{"formula": "Sc-substituted AlN in the layered hexagonal phase, kept flat, with Sc at 50% cation-site occupancy", "case": "zero pressure, one Al24Sc24N48 SQS", "xc": "r²SCAN+rVV10", "V/N_cation [Å3]": 23.01, "c/a": 1.242}
{"formula": "ZrO2 in the tetragonal P42/nmc structure with Sc replacing 6.25% of the cations, charge-balanced by vacancies on 1.56% of the O sites", "case": "on a (111) polar-phase template at +1% epitaxial strain, in its own energetically favored orientation, one Zr30Sc2O63 quasirandom configuration", "xc": "r²SCAN+rVV10", "V/N_cation [Å3]": 33.82, "average in-plane stress (positive = tensile, negative = compressive) [GPa]": 2.7}
{"formula": "polar orthorhombic (Pca21) ZrO2 with Ti on 6.25% of the cation sites", "case": "(111) film at -3% biaxial strain, one quasi-random Zr30Ti2O64 cell, uniform polarization reversal with oxygen crossing the cation planes, through Pbcm", "xc": "r²SCAN+rVV10", "volume per cation site at the transition state [Å3]": 31.90, "theoretical VBM–CBM gap (at the transition state) [eV]": 3.60}
{"formula": "Al-substituted Ga0.75Sc0.25N in the rocksalt structure (Al cation-site fraction 50%)", "case": "zero pressure, one Al24Sc12Ga12N48 SQS", "xc": "r²SCAN+rVV10", "V/N_cation [Å3]": 18.67}
{"formula": "Ga-substituted Al0.75Sc0.25N in the layered hexagonal phase, kept flat, with Ga at 16.7% cation-site occupancy", "case": "in-plane lattice fixed to that of wurtzite (0001) at +3% biaxial strain, one Al28Sc12Ga8N48 special quasirandom structure", "xc": "r²SCAN+rVV10", "V/N_cation [Å3]": 21.12, "c/a": 1.327, "average in-plane stress (positive = tensile, negative = compressive) [GPa]": -9.8}
{"formula": "Ca-substituted polar orthorhombic HfO2 with Ca on 6.25% of cation sites and 3.12% of the O sites vacant to compensate it", "case": "fully relaxed, one Hf30Ca2O62 SQS, uniform shift-across (SA) switching path through Pbcm, O passing through the cation planes", "xc": "r²SCAN+rVV10", "volume per cation site at the transition state [Å3]": 32.88, "theoretical VBM–CBM gap (at the transition state) [eV]": 3.87}
{"formula": "polar o-phase ZrO2:Ge (12.5% of cations) with the Ge atoms clustered on neighbouring sites", "case": "fully relaxed Zr28Ge4O64 supercell", "xc": "r²SCAN+rVV10", "V/N_cation [Å3]": 33.52, "average anion off-centering along the polar direction, relative to the fluorite sites [Å]": 0.201}
{"formula": "monoclinic (P21/c) HfO2", "case": "clamped to the polar phase's (111) plane at +1% biaxial strain, in its own lowest orientation", "xc": "r²SCAN+rVV10", "V/N_cation [Å3]": 32.70, "average in-plane stress (positive = tensile, negative = compressive) [GPa]": -5.9}
{"formula": "wz-AlN with a cation-site Y concentration of 33.3%", "case": "(0001) film, -1% epitaxial strain, one Al32Y16N48 SQS supercell", "xc": "r²SCAN+rVV10", "V/N_cation [Å3]": 24.82, "c/a": 1.577, "u_avg (wurtzite internal parameter)": 0.3880, "average in-plane stress (positive = tensile, negative = compressive) [GPa]": -2.6}
{"formula": "Hf0.5Zr0.5O2 in the polar orthorhombic Pca2_1 structure with Al replacing 12.5% and Ce replacing 6.25% of the cations, charge-balanced by vacancies on 3.12% of the O sites", "case": "fully relaxed, one Hf13Zr13Al4Ce2O62 SQS, uniform shift-across (SA) switching path through Pbcm, O passing through the cation planes", "xc": "r²SCAN+rVV10", "volume per cation site at the transition state [Å3]": 32.20, "theoretical VBM–CBM gap (at the transition state) [eV]": 1.59}
{"formula": "Ga-substituted polar orthorhombic Hf0.5Zr0.5O2 with Ga on 6.25% of cation sites and 1.56% of the O sites vacant to compensate it", "case": "film orientation (111), +1% biaxial strain, single quasi-random Hf15Zr15Ga2O63 supercell, lowest unconstrained path located for switching 32 formula units", "xc": "r²SCAN+rVV10", "volume per cation site at the transition state [Å3]": 33.77, "theoretical VBM–CBM gap (at the transition state) [eV]": 4.13}
{"formula": "rock salt ZnO with Sr on 4.17% of the cation sites", "case": "stress-free, one quasi-random Zn46Sr2O48 cell", "xc": "r²SCAN+rVV10", "V/N_cation [Å3]": 19.83}
{"formula": "polar orthorhombic (Pca21) Hf0.5Zr0.5O2 with Ce on 6.25% of the cation sites", "case": "(001) film at 0% biaxial strain, one quasi-random Hf15Zr15Ce2O64 cell, uniform polarization reversal with the polar and spacer layers swapping roles", "xc": "r²SCAN+rVV10", "volume per cation site at the transition state [Å3]": 34.03, "theoretical VBM–CBM gap (at the transition state) [eV]": 2.66}
{"formula": "tetragonal (P42/nmc) ZrO2 with Ce on 12.5% of the cation sites, with the dopants filling adjacent cation planes in turn, normal to the polar phase's c axis", "case": "stress-free, Zr28Ce4O64 cell", "xc": "r²SCAN+rVV10", "V/N_cation [Å3]": 34.42}
{"formula": "Hf0.5Zr0.5O2 with the antipolar Pbca structure", "case": "on a (001) polar-phase template at -1% epitaxial strain, in its own energetically favored orientation, one Hf16Zr16O64 quasirandom configuration", "xc": "r²SCAN+rVV10", "V/N_cation [Å3]": 32.99, "average in-plane stress (positive = tensile, negative = compressive) [GPa]": -3.2}
{"formula": "wz-Al0.67Sc0.33N with a cation-site B concentration of 2.08%", "case": "cell relaxed to zero stress, single Al31Sc16BN48 SQS, all units switched together via the layered hexagonal phase", "xc": "r²SCAN+rVV10", "volume per cation site at the transition state [Å3]": 21.85, "c/a at the transition state": 1.299, "theoretical VBM–CBM gap (at the transition state) [eV]": 1.95}
{"formula": "polar orthorhombic ZrO2 (space group 29) with a cation-site C fraction of 6.25%", "case": "fully relaxed, one Zr30C2O64 SQS, uniform shift-across (SA) switching path through Pbcm, O passing through the cation planes", "xc": "r²SCAN+rVV10", "volume per cation site at the transition state [Å3]": 33.62, "theoretical VBM–CBM gap (at the transition state) [eV]": 3.99}
{"formula": "wz-AlN with a cation-site Y concentration of 8.33%", "case": "(0001) film, -3% epitaxial strain, one Al44Y4N48 SQS supercell", "xc": "r²SCAN+rVV10", "V/N_cation [Å3]": 20.93, "c/a": 1.668, "u_avg (wurtzite internal parameter)": 0.3749, "average in-plane stress (positive = tensile, negative = compressive) [GPa]": -13.8}
{"formula": "ZrO2 in the tetragonal P42/nmc structure with Gd replacing 6.25% of the cations, charge-balanced by vacancies on 1.56% of the O sites", "case": "on a (001) polar-phase template at -2% epitaxial strain, in its own energetically favored orientation, one Zr30Gd2O63 quasirandom configuration", "xc": "r²SCAN+rVV10", "V/N_cation [Å3]": 33.18, "average in-plane stress (positive = tensile, negative = compressive) [GPa]": -6.3}
{"formula": "wurtzite Ga0.75Sc0.25N with B on 4.17% of the cation sites", "case": "stress-free, one quasi-random Ga34Sc12B2N48 cell", "xc": "r²SCAN+rVV10", "V/N_cation [Å3]": 23.43, "c/a": 1.586, "u_avg (wurtzite internal parameter)": 0.3845}
{"formula": "polar orthorhombic Hf0.5Zr0.5O2 (space group 29) with a cation-site Ge fraction of 6.25%", "case": "(001) epitaxial film, biaxial strain of +2%, alloy modelled by one Hf15Zr15Ge2O64 SQS, spatially uniform switching via a tetragonal structure", "xc": "r²SCAN+rVV10", "remark": "the tetragonal structure is distorted", "volume per cation site at the transition state [Å3]": 34.51, "theoretical VBM–CBM gap (at the transition state) [eV]": 4.41}
{"formula": "wurtzite AlN with Ge on 6.25% of the cation sites and compensating vacancies on 2.08% of the cation sites", "case": "stress-free, one quasi-random Al44Ge3N48 cell, lowest unconstrained path found for polarization reversal in 48 formula units", "xc": "r²SCAN+rVV10", "volume per cation site at the transition state [Å3]": 21.21, "c/a at the transition state": 1.614, "theoretical VBM–CBM gap (at the transition state) [eV]": 3.09}
{"formula": "Pca2₁ HfO2 with Lu on 12.5% and Ta on 12.5% of the cation sites", "case": "σ = 0, Hf24Lu4Ta4O64 SQS (one configuration), homogeneous P reversal through P4_2/nmc", "xc": "r²SCAN+rVV10", "volume per cation site at the transition state [Å3]": 33.37, "theoretical VBM–CBM gap (at the transition state) [eV]": 4.16}
{"formula": "zinc- and hafnium-codoped wurtzite AlN, with 8.33% and 8.33% of cation sites occupied, respectively", "case": "(0001) film, -1% epitaxial strain, one Al40Zn4Hf4N48 SQS supercell", "xc": "r²SCAN+rVV10", "V/N_cation [Å3]": 21.39, "c/a": 1.611, "u_avg (wurtzite internal parameter)": 0.3819, "average in-plane stress (positive = tensile, negative = compressive) [GPa]": -4.4}